CoPtAl2 in R3, rhombohedral / HSE06 (remark: doubtful: it includes the strain energy of another functional's geometry) / E_form -0.69 eV per atom
Pb3STeSe in C2/m, monoclinic, -1.2% biaxial strain in the (100) plane / PBEsol / E_strain 1.764 meV/atom / avg. in-plane stress (+ = tension) -0.818 GPa
KMgBiI6 in P312, trigonal, +0.5% biaxial strain in the (0001) plane / r2SCAN / electron effective mass 1.06 m0
BaPd2S4 in P21/m, monoclinic, -1.6% biaxial strain in the (001) plane / PBEsol / V/N 21.2 A^3/atom
Mg6AgGa2 in P-62m, hexagonal, on the lattice of Mg6CuGa2 / SevenNet-l3i5 (machine-learned potential) / C44 16.21 GPa / ν (Hill average) 0.379 / longitudinal sound speed in the polycrystalline material 4.405 km s⁻¹ / aggregate shear-wave velocity VS 1.947 km s⁻¹ / elastic Debye temperature θD 243.0 K
BaCdTiSe4 in P21/m, monoclinic, -1% biaxial strain in the (100) plane / PBEsol / hole eff. mass (directional harmonic avg.) 0.930 m0 / E_strain 0.744 meV/atom / avg. in-plane stress (+ = tension) -0.411 GPa
Hf4Ru5Zn in P4/mmm, tetragonal / PET-MAD-S 1.6 (machine-learned potential) (remark: without LO-TO splitting) / highest optical phonon frequency at Γ 214 1/cm
VClBr3 in Pmn21, orthorhombic / r2SCAN+D3(BJ) (remark: doubtful: the run may have ended in a false, metastable or unconverged electronic or spin state) / calculated energy band gap 0.00 eV
Se7O6F30 in R-3, rhombohedral / r2SCAN+rVV10 / electron effective mass 1.75 m0
HfNbCoSi2 in C2/m, monoclinic, +3% biaxial strain in the (010) plane, other dimensions held / HSE06 / N(E) within ~0.2 eV of EF 0.394 states/eV per atom / E_strain 34.99 meV/atom / avg. in-plane stress (+ = tension) 11.78 GPa
Ru2FeAl in Fm-3m, cubic, -1.6% biaxial strain in the (110) plane / HISS (remark: not the ground state) / N(E) within ~0.2 eV of EF 0.496 states/eV per atom / spin polarization near the Fermi level 4.76 % / largest atomic spin magnetic moment 3.459 μ_B
Ga2BP2As in I-4m2, tetragonal / PBEsol / E_form -0.15 eV per atom
Ga3Al5PAs7 in Pm, monoclinic / r2SCAN / onset of the high-absorption region (α ≥ 10/μm) 2.726 eV / reflectance at 589 nm 30.49 % / n(589 nm) 3.464 / imaginary refractive index (589 nm) 0.078 / n(193 nm) 1.389 / imaginary refractive index (193 nm) 2.815
NiGeF4 in C2/c, monoclinic / HSE06 / hole eff. mass (directional harmonic avg.) 2.744 m0 / largest atomic spin magnetic moment 1.790 μ_B
Ir2RhCo4Ni in P4/mmm, tetragonal / LDA (VWN) / magnetic moment 0.44 μB per atom
VSiO2 in R-3m, rhombohedral / HSE06 / calculated energy band gap 0.00 eV